CaSr$_2$Br$_6$ (space group #166) by r2SCAN+rVV10 => hole conductivity effective mass (directional harmonic mean) 1.170 m₀
TaO$_2$At (space group #63) by r2SCAN+D3(BJ) => hole conductivity effective mass (directional harmonic mean) 0.558 m₀, polycrystalline shear modulus in the Voigt-Reuss-Hill approximation 39.26 GPa, Young's modulus (Voigt–Reuss–Hill average) 97.50 GPa, VRH Poisson's ratio 0.242
Al$_7$NP$_3$As$_3$ (space group #160) by PBEsol (remark: doubtful: the gap is so narrow that the bands may be inverted) => hole conductivity effective mass (directional harmonic mean) 0.270 m₀
Na$_2$RaSiS$_4$ (space group #121) by r2SCAN+D3(BJ) => hole conductivity effective mass (directional harmonic mean) 1.330 m₀
ordered BeTe$_{0.25}$S$_{0.75}$ (space group #6) by r2SCAN+D3(BJ) => hole conductivity effective mass (directional harmonic mean) 0.368 m₀, maximum phonon frequency at Γ (simulation cell) 648.4 cm^-1, mixing enthalpy with respect to R-3m BeTe and R-3m BeS 50.42 meV per atom
BaPb$_5$Sr$_2$Ta$_4$O$_{18}$ (space group #174) by PBEsol => hole conductivity effective mass (directional harmonic mean) 1.117 m₀, polycrystalline shear modulus in the Voigt-Reuss-Hill approximation 27.36 GPa, Young's modulus (Voigt–Reuss–Hill average) 74.53 GPa, maximum phonon frequency at Γ (simulation cell) 796.0 cm^-1, mixing enthalpy with respect to P63/m Ba$_3$SrTa$_2$O$_9$ and P63/m Pb$_3$SrTa$_2$O$_9$ -6.685 meV per atom, VRH Poisson's ratio 0.362
NaAg$_2$TlCl$_6$ (space group #146) by vdW-DF3-opt2 (remark: doubtful) => hole conductivity effective mass (directional harmonic mean) 2.029 m₀
Li2PbF6 (space group P-31m) by HSE06 (remark: doubtful) => hole conductivity effective mass (directional harmonic mean) 2.128 m₀
ordered Na$_{0.5}$Li$_{0.5}$CaSb$_{0.25}$As$_{0.25}$P$_{0.5}$ (space group #6) by r²SCAN => hole conductivity effective mass (directional harmonic mean) 1.072 m₀, maximum phonon frequency at Γ (simulation cell) 330.1 cm^-1, mixing enthalpy with respect to Pm NaLiCa$_2$AsP and Pm NaLiCa$_2$SbP 1.854 meV per atom
NaLaTe2 (space group R-3m) by SCAN+rVV10 => hole conductivity effective mass (directional harmonic mean) 0.868 m₀
NaHg$_2$GaTe$_4$ (space group #121) by mBJ => hole conductivity effective mass (directional harmonic mean) 0.293 m₀
LuAlCO (space group #166) by r²SCAN => hole conductivity effective mass (directional harmonic mean) 0.403 m₀